Simulation summary

| crystal | symmetry | system | functional | remark | result |
|---|---|---|---|---|---|
| TiOCl | Pmmn, No. 59 | isolated sheet, 2 layers | LDA | - | density of states within about 0.2 eV of the Fermi energy 0.505 states/eV per atom |
| (100) MnBaGe surface | P4/nmm, No. 129 | 5.9 Å film | LDA | doubtful: this method may have relaxed the cell to another structure than the given one | density of states within about 0.2 eV of the Fermi energy 0.945 states/eV per atom; spin polarisation of the electronic states near the Fermi level 0.94 %; max. atomic spin moment ms 1.751 Bohr magnetons |
| NiPtFe₂ | Pmmm, No. 47 | - | PBEsol | - | density of states within about 0.2 eV of the Fermi energy 0.633 states/eV per atom; average band velocity magnitude at EF 4.072 10⁵ m/s; spin polarisation of the electronic states near the Fermi level -40.43 %; max. atomic spin moment ms 2.670 Bohr magnetons |
| NbSe₂ | R-3m, No. 166 | isolated sheet, 1 layer | LDA | - | density of states within about 0.2 eV of the Fermi energy 0.685 states/eV per atom |